Sc$_2$Se$_3$(001) (Fddd)/Si(110) (Fd$\bar{3}$m) | r²SCAN+rVV10 | work of separation: 1.40 J/m² | shortest distance across: 2.38 Å | interface dipole: -0.789 eV
SrF$_2$(111) (Fm$\bar{3}$m)/ScTaO$_4$(010) (P2/c) | r²SCAN+rVV10 | work of separation: 0.848 J/m² | shortest distance across: 2.03 Å | interface dipole: -0.878 eV
CsO(010) (Immm)/RbTmO$_2$(10$\bar{1}$4) (R$\bar{3}$m) | r²SCAN+rVV10 | work of separation: 0.510 J/m² | shortest distance across: 2.58 Å | interface dipole: 0.201 eV
CaZrO$_3$(010) (Pnma)/PbTiO$_3$(100) (Pm$\bar{3}$m) | r²SCAN+rVV10 | work of separation: 3.04 J/m² | shortest distance across: 1.92 Å | interface dipole: -1.81 eV
Th(111) (Fm$\bar{3}$m)/AlGaN$_2$(010) (Pmc2$_1$) [wurtzite (10-10)] | r²SCAN+rVV10 (remark: this method failed a lab check: work of separation) | work of separation: 2.69 J/m²
P6/mmm ZrB2(0001) on P63/mmc Zr2InN(0001), fit 2 | r²SCAN+rVV10 | work of separation: 7.89 J/m² | shortest distance across: 2.56 Å | contact potential: 1.54 eV
PbF$_4$(001) (I4/mmm)/YF$_3$(010) (Pnma) | r²SCAN+rVV10 | work of separation: 0.339 J/m² | shortest distance across: 2.45 Å | interface dipole: -0.110 eV
P(010) (Cmce)/MoO$_3$(100) (Pnma) | r²SCAN+rVV10 | work of separation: 0.276 J/m² | shortest distance across: 2.98 Å | interface dipole: -1.96 eV
Ta$_2$GaC(0001) (P6$_3$/mmc)/MgF$_2$(101) (P4$_2$/mnm) | r²SCAN+rVV10 (remark: this method failed a lab check: work of separation) | work of separation: 1.21 J/m²
Fm-3m Au(111) on I-42d CuAlTe2(110), fit 2 | r²SCAN+rVV10 (remark: this method failed a lab check: work of separation) | work of separation: 0.994 J/m²
Nb$_2$GaC(0001) (P6$_3$/mmc)/AlN(0001)A (P6$_3$mc) | r²SCAN+rVV10 (remark: this method failed a lab check: work of separation) | work of separation: 4.47 J/m²
F-43m CuI(110) on F-43m SiC(110) | r²SCAN+rVV10 | work of separation: 1.12 J/m² | shortest distance across: 1.94 Å | interface dipole: -0.798 eV